DFT results

* hydroxylated α-Al₂O₃(0001) with 15.3 bridging OH per nm², reaction O-SiH2(NEt2)* + H2O → O-SiH2(OH)* + HNEt2 (co-reactant's ligand exchange; following O-H* + SiH2(NEt2)2 → O-SiH2(NEt2)* + HNEt2; the grafted Si is bonded to one O of the surface), cell area 1.37 nm²: r²SCAN+rVV10 d_Si–O (newly formed bond, final state) 1.65 Å